Nd3WO6(BO3) in P6_3, #173 by r²SCAN -> VB1–VB2 splitting 0.00 eV
K2HfTe3O12 in R-3m, #166 by r²SCAN -> VB1–VB2 splitting 0.00 eV